Simulation summary

Formula; System; Method; Electron affinity [eV]
T2-MgAl2C2; (10-11) facet, 5.2-Å-thick slab; PW91; 2.2